Computed values

At the PBE level, trigonal Ga2NP (P3m1) (P3m1 configuration, 25% heteroatomic pairs) shows an atomic volume of 16.1 A^3/atom.
According to PET-MAD-S 1.6 (machine-learned potential), trigonal Ba2SbNbTe6 (P-3m1) has a formation enthalpy of -0.89 eV per atom.
According to PBEsol, monoclinic IrCoNi2Si4 (Pm) ((001) plane strained biaxially by -1.2%) has a lattice parameter a of 5.184 angstrom, a lattice parameter b of 3.205 angstrom, a c-axis lattice parameter of 5.884 angstrom, a density ρ of 8.168 g cm⁻³, a mean NN distance of 2.285 angstrom and a smallest first-neighbour distance of cobalt of 2.291 angstrom.
At the PET-OMAD-S (machine-learned potential) level, monoclinic ordered InAs0.25P0.75 (Cm) (Cm configuration, 46% heteroatomic pairs) shows a formation enthalpy of -0.20 eV per atom.
At the PBE level, CoNiSnS4 (Cm) (remark: doubtful: it includes the strain energy of another functional's geometry) shows a formation enthalpy of -0.32 eV per atom.
At the PBEsol level, orthorhombic HfW2TiSi8 (Amm2) shows an electronic DOS in a window of about ±0.4 eV centered on the Fermi energy of 0.414 states/eV per atom.
According to vdW-DF, monoclinic Ga4Te2SeS (Cm) has a hole conductivity effective mass (directional harmonic mean) of 0.274 m_e.
According to PBE, MgZnTe2O8 (P2) has a formation enthalpy of -1.35 eV per atom.
At the PBEsol level, triclinic CdHg5S6 (P1) shows an atomic volume of 23.0 A^3/atom.
At the PBEsol level, wurtzite zinc sulphide shows a lowest optical-branch frequency at the BZ center (negative for an imaginary mode) of 65.12 cm^-1 and a one-third of the trace of the high-frequency dielectric tensor of 5.990. Experimentally, ZnS (phase not stated) has an electronic permittivity of 5.07 (square of refractive index, labelled sodium D line).
According to PBEsol, orthorhombic ordered Si0.5Sn0.5 (Pmma) ((100) plane strained biaxially by -2.4%) has an atomic volume of 25.8 A^3/atom.
At the PBEsol level, rhombohedral RuFe3Si4 (R3) ((0001) plane strained biaxially by -0.5%) shows an atomic volume of 11.2 A^3/atom.
At the PBEsol level, tetragonal ScNbO4 (scandium niobate) (P-4m2) (remark: doubtful) shows an electron effective mass of 0.60 m_e.
According to PET-OMAD-S (machine-learned potential), tetragonal Ti2ZnN2 (P4mm) has a C44 of 12.26 GPa and a ν_H of 0.369.
According to PBE+D3(BJ), Hf3ZrS4Se4 (P3m1) (+2.4% biaxial strain in the (0001) plane, other dimensions held) has an electron effective mass of 0.63 m_e.
According to PBEsol, a sheet of HfNbS4 (biaxial strain ε_∥ = +1%) has an electronic DOS in a window of about ±0.2 eV centered on the Fermi energy of 0.403 states/eV per atom, an energy relative to the unstrained structure of 2.053 meV per atom and an average in-plane stress σ_2D (+ tensile, − compressive) of 1.040 N/m.
At the GFN1-xTB (tight binding) level, Al3PAs2 (Imm2) shows a lowest optical-branch frequency at the BZ center (negative for an imaginary mode) of 67.94 cm^-1.
At the r2SCAN level, orthorhombic IrMoO5 (Amm2) ((001) plane strained biaxially by +1.6%) shows an electronic DOS in a window of about ±0.2 eV centered on the Fermi energy of 0.261 states/eV per atom.
According to PBE, rhombohedral ordered Ga0.5Al0.5 (R-3m) (+4.5% shear, axes [1-100] and [0001]) has a mean NN distance of 2.899 angstrom and a longest Al–neighbour distance in the first coordination sphere of 2.991 angstrom.
According to r2SCAN, monoclinic Zn6GaAl3O12 (Cm) ((001) plane strained biaxially by +2%) has an atomic volume of 10.9 A^3/atom.
According to PBEsol, rhombohedral As2GaAl2N5 (R3m) has an electronic DOS in a window of about ±0.2 eV centered on the Fermi energy of 0.363 states/eV per atom.
According to PBEsol, rhombohedral Ta5CN4 (R-3m) (under 3 GPa) has an atomic volume of 10.5 A^3/atom.
According to r2SCAN, cubic Ba2BiTaO6 (Fm-3m) (+3% uniaxial strain along [111], other dimensions held) has an electron effective mass of 0.67 m_e.
At the r2SCAN+SOC level, cubic AlSb (aluminum antimonide) (F-43m) (under 0.5 GPa) (remark: doubtful: it includes the strain energy of another functional's geometry) shows a H − H_WZ of -8.26 meV per atom.